compound  functional  d(B–Si) of the new bond in the first product [Å]  Mayer bond index for the B-Si bond formed in the first product  Hirshfeld stockholder charge on the first product's boron atom [e]  H–Br internuclear separation for the new bond in the second-listed product [Å]  Mayer bond order of the new H-Br bond in the second product
the gas-phase silylation BBr3 + SiHCl3 → BBr2SiCl3 + HBr  ωB97X-D3(BJ)  2.00  0.91  0.01  1.42  0.99